At the Stillinger-Weber (force field) level, ordered Cd0.2Hg0.8Se0.6S0.2Te0.2 in No. 20 (under biaxial strain of +2% in the (010) plane) shows an energy relative to the unstrained cell of 4.320 meV/atom and a mean in-plane stress, positive in tension of 1.212 GPa.
According to PET-OMAD-S (machine-learned potential), Au2Nb3 in No. 139 (under biaxial strain of +0.5% in the (001) plane) has an energy relative to the unstrained cell of 0.716 meV/atom and a mean in-plane stress, positive in tension of 1.321 GPa.
According to vdW-DF-cx, Sn2Si5C in No. 82 (under biaxial strain of +1.2% in the (001) plane) has an energy relative to the unstrained cell of 2.431 meV/atom and a mean in-plane stress, positive in tension of 1.556 GPa.
At the r²SCAN level, Zn3Ga2Se6 in R3 (+2% biaxial strain in the (10-10) plane, other dimensions held) shows an energy relative to the unstrained cell of 6.209 meV/atom and a mean in-plane stress, positive in tension of 2.122 GPa.
At the GGA-PBEsol level, Ni2Pd2TiZr2As4 in No. 6 (under biaxial strain of +1.5% in the (001) plane) shows an energy relative to the unstrained cell of 5.240 meV/atom and a mean in-plane stress, positive in tension of 3.449 GPa.
At the PET-OMAD-S (machine-learned potential) level, wurtzite CdS in P63mc (+1% uniaxial strain along [1-100], other dimensions held) shows an energy relative to the unstrained cell of 0.633 meV/atom and a uniaxial stress, positive in tension of 0.819 GPa.
According to MEAM (force field), AlPt8 in No. 139 (-3% strain applied along the [001] axis) has an energy relative to the unstrained cell of 6.029 meV/atom and a uniaxial stress, positive in tension of -4.125 GPa.
According to WC, Al2Ru in No. 139 (uniaxial [110] strain of +2%, laterally clamped) has an energy relative to the unstrained cell of 5.823 meV/atom and a uniaxial stress, positive in tension of 6.553 GPa.
At the r²SCAN level, LuY3La2O9 in No. 156 (biaxially strained by +1.6% in the (10-10) plane, cell otherwise fixed) shows an energy relative to the unstrained cell of 5.918 meV/atom and a mean in-plane stress, positive in tension of 4.386 GPa.
At the SevenNet-0 (machine-learned potential) level, PdNiCo3Fe5 in No. 8 (+0.75% strain applied along the [010] axis) shows an energy relative to the unstrained cell of 0.288 meV/atom and a uniaxial stress, positive in tension of 1.104 GPa.
According to GGA-PBEsol, Mg2CdZnO4 in Pm (+1.6% uniaxial strain along [100]) has an energy relative to the unstrained cell of 0.942 meV/atom and a uniaxial stress, positive in tension of 1.701 GPa.
According to PET-OMat-S (machine-learned potential), ZnNi8 in No. 139 (-2% strain applied along the [110] axis) has an energy relative to the unstrained cell of 1.781 meV/atom and a uniaxial stress, positive in tension of -2.510 GPa.
According to GGA-PBEsol, γ-Ta2Ba4O9 in No. 176 (-2.4% strain applied along the [1-100] axis) has an energy relative to the unstrained cell of 3.242 meV/atom and a uniaxial stress, positive in tension of -2.332 GPa.
At the PET-MAD-S 1.6+D3(BJ) (machine-learned potential) level, Ga2In4Te3Se3 in No. 156 (under biaxial strain of +2.4% in the (0001) plane) shows an energy relative to the unstrained cell of 8.295 meV/atom and a mean in-plane stress, positive in tension of 1.739 GPa.
At the PET-OMAD-S (machine-learned potential) level, Zn4Ni2ScY5 in No. 12 (under biaxial strain of +1% in the (001) plane) shows an energy relative to the unstrained cell of 1.544 meV/atom and a mean in-plane stress, positive in tension of 1.224 GPa.
According to MACE-MPA-0 (machine-learned potential), RuCaSr2O6 in No. 87 (under biaxial strain of -1.6% in the (001) plane) has an energy relative to the unstrained cell of 4.516 meV/atom and a mean in-plane stress, positive in tension of -3.245 GPa.
At the r²SCAN level, CoVSi in No. 62 (biaxially strained by +3% in the (010) plane, cell otherwise fixed) (remark: doubtful) shows an energy relative to the unstrained cell of 31.65 meV/atom.
At the r²SCAN level, ordered InGaS0.5Te2.5 in No. 8 (under biaxial strain of +1.5% in the (100) plane) shows an energy relative to the unstrained cell of 2.581 meV/atom and a mean in-plane stress, positive in tension of 0.861 GPa.
At the MEAM (force field) level, MoPt in Pmma (+1% uniaxial strain along [100], other dimensions held) shows an energy relative to the unstrained cell of 2.001 meV/atom and a uniaxial stress, positive in tension of 4.251 GPa.
At the r²SCAN level, Ga2In3BSb6 in No. 156 (under biaxial strain of +1% in the (11-20) plane) shows an energy relative to the unstrained cell of 1.734 meV/atom and a mean in-plane stress, positive in tension of 0.979 GPa.
According to OFR2, InAl3P4 in Amm2 (+2% biaxial strain in the (100) plane, other dimensions held) has an energy relative to the unstrained cell of 9.791 meV/atom and a mean in-plane stress, positive in tension of 3.623 GPa.
According to PET-OMAD-S (machine-learned potential), Sn4Ge10SiC in No. 1 (under biaxial strain of -2.25% in the (001) plane) has an energy relative to the unstrained cell of 8.541 meV/atom and a mean in-plane stress, positive in tension of -2.604 GPa.
At the MACE-MPA-0+D3(BJ) (machine-learned potential) level, W3MoSe4Te4 in Cm (+2% uniaxial strain along [100], other dimensions held) shows an energy relative to the unstrained cell of 1.717 meV/atom and a uniaxial stress, positive in tension of 1.162 GPa.
At the BEEF-vdW level, ordered GaTe0.5S0.5 in No. 164 (-1.6% strain applied along the [1-100] axis) shows an energy relative to the unstrained cell of 1.459 meV/atom and a uniaxial stress, positive in tension of -1.065 GPa.